| Crystal | System | Theory | Remark | Result |
|---|---|---|---|---|
| β-Si3N4 (0001) facet functionalized with NH2 at 6.0/nm² and NH at 6.0/nm² | surface N atom (bonded to H, N and 2 Si; donating an H bond to N; 1.4 Å below the adsorbate-free surface's top heavy atom) beside reacted XeF2 (split into Xe (with no bond to the surface), F (with no bond to the surface) and F (on Si)), surface coverage 0.67 nm⁻² | PBEsol ΔSCF on r2SCAN+rVV10 geometries | its lab check passed, but had no case like this; other products may be lower | BE(N 1s) relative to E_vac of the surface prior to adsorption (single-line experimental calibration) 403.80 eV; N 1s core-level shift with respect to the substrate line 3.25 eV |
| bare NiSi(010), in the setting Pnma, whose b is the shortest axis | N atom (bonded to H and 2 C, and to Si of the surface) of intact adsorbed HNEtMe, coverage 0.89 per nm² | RPBE ΔSCF on r2SCAN+rVV10 geometries | its lab check passed, but had no case like this; the thin slab distorts; the surface is metastable, as it has a lower form | nitrogen 1s electron binding energy below the Fermi level after calibration against a single experimental peak 400.90 eV |
| bare (100)-oriented silicon surface with asymmetric dimers in a primitive (2×2) pattern | N atom (bonded to H and 2 C) of intact adsorbed pyrrole, surface coverage 0.85 nm⁻² | HSE06 ΔSCF on r2SCAN+rVV10 geometries | - | BE(N 1s) relative to E_vac of the surface prior to adsorption (single-line experimental calibration) 403.61 eV |
| clean Ru(0001) | N atom (bonded to 2 C and Si, and to Ru of the surface; one of 3 alike) of intact adsorbed SiH(NMe2)3, surface coverage 0.99 nm⁻² | RPBE ΔSCF on r2SCAN+rVV10 geometries | its lab check passed, but had no case like this; at best metastable, as a reacted form is lower | nitrogen 1s electron binding energy below the Fermi level after calibration against a single experimental peak 399.66 eV |
| p(2×2)-O/Ir(111) (0.25 ML, fcc hollow) | N atom (bonded to 2 C and Hf; N-C 1.36 to 1.46 Å, N-Hf 2.18 Å; one of 2 alike) of intact adsorbed HfCp(NMe2)3, surface coverage 0.98 nm⁻² | r2SCAN ΔSCF on r2SCAN+rVV10 geometries | its lab check passed, but had no case like this | nitrogen 1s electron binding energy below the Fermi level after calibration against a single experimental peak 397.40 eV |
| amorphous SiO2 with 4.1 OH per nm² | N atom (in a molecule with no bond to the surface; bonded to H and 2 C; accepting an H bond from O) of intact adsorbed HNMe2, coverage 0.69 per nm² | PBEsol ΔSCF on r2SCAN+rVV10 geometries | its lab check passed, but had no case like this; one small patch, and a learned potential made the glass; the surface is metastable, as it has a lower form; at best metastable, as a reacted form is lower | BE(N 1s) relative to E_vac of the surface prior to adsorption (single-line experimental calibration) 405.94 eV |
| non-crystalline Al2O3 carrying 7.2 OH per nm² of surface | N atom (bonded to 2 C and Si, and to Al of the surface) of intact adsorbed SiH3(NEt2), surface coverage 0.90 nm⁻² | HSE06 ΔSCF on r2SCAN+rVV10 geometries | its lab check passed, but had no case like this; one small patch, and a learned potential made the glass; the surface is metastable, as it has a lower form | BE(N 1s) relative to E_vac of the surface prior to adsorption (single-line experimental calibration) 404.90 eV |
| (-111)-oriented monoclinic HfO2 after surface hydroxylation (2.3 × 10¹⁴ terminal and 2.3 × 10¹⁴ bridging OH groups/cm²) | N atom (bonded to 3 C, and to Hf of the surface) of intact adsorbed NMe3, surface coverage 0.76 nm⁻² | r2SCAN ΔSCF on r2SCAN+rVV10 geometries | its lab check passed, but had no case like this | BE(N 1s) relative to E_vac of the surface prior to adsorption (single-line experimental calibration) 404.82 eV |